Formula	Symmetry	System	Functional	Result
Ta3Sb(PO4)6	R3	at 300 K	DFT-r2SCAN	frequency below which heat is carried (90%) 176 cm-1
o-P₂O₅	-	at 300 K	DFT-r2SCAN	frequency below which heat is carried (50%) 98 cm-1; frequency below which heat is carried (90%) 410 cm-1
CaNi₃(CO₃)₄	R32	at 600 K	r2SCAN+U	frequency below which heat is carried (50%) 108 cm-1
Y3Sc2Ga3O12	Ia-3d	at 300 K	DFT-r2SCAN	frequency below which heat is carried (50%) 53 cm-1; frequency below which heat is carried (90%) 135 cm-1
AgScP2O7	P21/c	at 300 K	DFT-r2SCAN	frequency below which heat is carried (50%) 156 cm-1; frequency below which heat is carried (90%) 477 cm-1
Cd₄Al₆O₁₂S	I-43m	at 300 K	DFT-r2SCAN	frequency below which heat is carried (50%) 38 cm-1; frequency below which heat is carried (90%) 122 cm-1
Sm₂(CN₂)₃	C2/m	at 600 K	DFT-r2SCAN	frequency below which heat is carried (90%) 179 cm-1
CaB₅O₇F₃	Cmc2₁	at 600 K	DFT-r2SCAN	frequency below which heat is carried (50%) 85 cm-1; frequency below which heat is carried (90%) 718 cm-1
Rb₂CuV₂O₄(PO₄)₂	P2₁/c	at 300 K	DFT-r2SCAN	frequency below which heat is carried (50%) 61 cm-1
GaP₃O₉	P2₁/c	at 600 K	DFT-r2SCAN	frequency below which heat is carried (90%) 272 cm-1
β-SeO₂	Pmc2₁	at 300 K	r2SCAN+rVV10	frequency below which heat is carried (50%) 84 cm-1
SrHf4(PO4)6	R-3	at 300 K	DFT-r2SCAN	frequency below which heat is carried (90%) 173 cm-1
Cu₆CrO₈	Pm-3	at 600 K	r2SCAN+U	frequency below which heat is carried (50%) 65 cm-1; frequency below which heat is carried (90%) 192 cm-1
Nd₂Co(SO₄)₂(TeO₃)₂	P-1	at 300 K	r2SCAN+U	frequency below which heat is carried (90%) 154 cm-1
SrCu₃Sn₄O₁₂	Im-3	at 300 K	DFT-r2SCAN	frequency below which heat is carried (50%) 68 cm-1; frequency below which heat is carried (90%) 182 cm-1
Pd(SO₄)₂	C2/m	at 600 K	r2SCAN+rVV10	frequency below which heat is carried (50%) 81 cm-1
NiCr3(SO4)6	R3	at 300 K	r2SCAN+U	frequency below which heat is carried (50%) 54 cm-1; frequency below which heat is carried (90%) 176 cm-1
Sr2CoNbO6	Fm-3m	at 600 K	r2SCAN+U	frequency below which heat is carried (50%) 148 cm-1; frequency below which heat is carried (90%) 398 cm-1
SiH	P-3m1	at 300 K	r2SCAN+rVV10	frequency below which heat is carried (50%) 78 cm-1; frequency below which heat is carried (90%) 379 cm-1